Computed values

Task: estimate the r2SCAN result for YCo3OsB4 (space group Pc).
Answer: ρ 8.56 g cm⁻³, energy above the lowest-energy combination of other phases -10 meV/atom, cohesive energy of the solid 6.13 eV/atom and Fermi-level density of states 0.25 per eV per atom